## amorphous InGaZnO4 of low density (5.53 g/cm³), O atom (bonded to 1 Ga and 2 Zn; 2.83 Å from the defect) at an O vacancy holding one H (charge +1; as H on metal; the missing O was bonded to 2 In and 1 Ga; nearest metals Ga at 2.0 Å, In at 2.1 Å, In at 2.7 Å, Ga at 3.0 Å and Zn at 3.3 Å)
DFT (r2SCAN) results
remark: such values missed their lab check; a learned potential made the glass
quadrupole coupling C_Q of ¹⁷O: 5.05 MHz
field-gradient asymmetry η: 0.32